DFT results

YPd2Ga (space group Pnma), (110) surface, 7.6 Å film; DFT (LDA); density of states within about 0.2 eV of the Fermi level 0.533 states/eV per atom